First-principles data

bare ($\bar{1}$11) surface of monoclinic HfO$_2$, surface Hf atom (bonded to 6 O, and to F of the adsorbate; 1.3 Å below the adsorbate-free surface's top heavy atom; one of 4 alike) beside the adsorbed product of the step WF6 → WF5* + F*, coverage 0.76 per nm²
functional: PBEsol ΔSCF on r2SCAN+rVV10 geometries
remark: its lab check passed, but had no case like this; its calibration, in a metal, may not carry over; the product may have lower forms; less sure for a transition metal in a compound
Hf 4f7/2 core ionization energy (relative to the vacuum level of the surface with no adsorbate, calibrated using one experimental peak): 21.41 eV